DFT results

* Y16Pt7Ge8 (Pm): PBEsol volume 22.8 Å³ per atom
* LaP3N6(100) surface (Pa-3, #205): r²SCAN ionization energy 6.17 eV
* Pa3LuN4(0001) surface (R-3m, #166): r²SCAN surface energy 2.26 J/m²
* zinc-blende SiC: HSE06 computed band gap 2.22 eV; vs experiment: band gap 2.36 eV (3C, 298 K)
* ZrBaN2 (P4/nmm, #129), neutral missing nitrogen atom (v(N)), μ_N at the N-rich limit: r²SCAN formation energy 3.23 eV
* B2SO6 (I-42m, #121): r2SCAN+rVV10 density 2.30 g/cm³, energy above competing phases 64 meV/atom, cohesive energy 5.58 eV/atom
* Pt3Ca2O8 (R-3m, #166): r²SCAN magnetic moment 0.00 μB per atom
* Al2BeC2 (P6_3/mmc, #194): r²SCAN density 2.85 g/cm³, energy above competing phases 132 meV/atom, cohesive energy 5.35 eV/atom
* Cu4CsAs2 (R-3m, #166): r²SCAN magnetic moment 0.00 μB per atom
* Zr3N2Se2(0001) surface (P6_3/mmc, #194): r²SCAN work function 5.31 eV
* SrMnO3 (Pm-3m): r²SCAN density 5.81 g/cm³, energy above competing phases 38 meV/atom, cohesive energy 5.30 eV/atom
* Al2HgO4 (Fd-3m, #227): DD-r2SCANH with spin-orbit coupling computed band gap 3.85 eV
* CrTiTaO6 (Pc): r2SCAN+U shear modulus 107 GPa, Young's modulus 276 GPa
* Rb5NaAl3O12B3 (P1, #1): r²SCAN density 3.30 g/cm³, energy above competing phases 62 meV/atom, cohesive energy 5.39 eV/atom
* Ni2Y2O7 (Fd-3m, #227): r2SCAN+U+rVV10 shear modulus 118 GPa, Young's modulus 299 GPa
* RuAu8Sb7F48 (P-1, #2): HSE06 computed band gap 1.37 eV
* ReUB4 (Cmmm, #65): r²SCAN density 12.55 g/cm³, energy above competing phases -10 meV/atom, states at Fermi level 0.33 per eV per atom
* ZnTi2Sb3 (P-4m2, #115): r²SCAN volume 20.2 Å³ per atom
* Zr2CuSi2AsTe (P4/nmm): r2SCAN+rVV10 formation energy -0.79 eV per atom
* Pt2Ca5ICl (I4/mcm, #140): r²SCAN formation energy -1.26 eV per atom
* Hf8O15F2 (P-1): r²SCAN shear modulus 85 GPa, Young's modulus 213 GPa
* Ac2TeS2 (P6_3/mmc, #194): r2SCAN+rVV10 density 6.41 g/cm³, energy above competing phases 25 meV/atom, cohesive energy 5.62 eV/atom
* Zn6HgO7 (P2_1, #4): r2SCAN+rVV10 bulk modulus 137 GPa
* perovskite GaYO3, fluorine dopant on an oxygen site (F(O)): the study of a defect in HSE06 (with r2SCAN's lattice and size correction) dopant donor level below the conduction-band bottom, by HSE06 0.21 eV, defect's acceptor level by HSE06, above the valence-band top 5.58 eV, defect's deepest level by HSE06, from the nearer band edge 0.21 eV
* CrSr16Te15O64 (P2, #3): HSE06 computed band gap with spin-orbit coupling 2.79 eV
* Ga2O3 (Pnma, #62): r²SCAN computed band gap 3.06 eV; vs experiment: Ga2O3 (monoclinic, C2/m): band gap 4.9 eV
* Ag2BeSiSe2S2 (Pc): r2SCAN+rVV10 volume 20.4 Å³ per atom
* KCa4Y3ZrSb3Se4Cl (P4/nmm): LDA magnetic moment 0.00 μB per atom
* Ti3Sc5N8(01-12) surface (R-3m, #166): r2SCAN+rVV10 surface energy 1.68 J/m²
* Bi8MgCa15I8 (Pc, #7): r2SCAN+rVV10 volume 34.5 Å³ per atom
* SnNiYb(101) surface (Pnma, #62), non-spin-polarized: r²SCAN work function 3.05 eV
* BiSbO3(021) surface (Pna2_1, #33): r²SCAN surface energy 0.31 J/m²